- In2BiO2 (space group Fmmm, No. 69): PBEsol density of states within about 0.4 eV of the Fermi energy 0.317 states/eV per atom